DFT results

HSEsol run on cinnabar-type HgSe (P3221), +2.25% biaxial strain in the (0001) plane finished: calculated direct band gap = 1.371 eV; vs experiment: unstrained HgSe (F-43m): band gap = 0.0 eV (zero-gap material)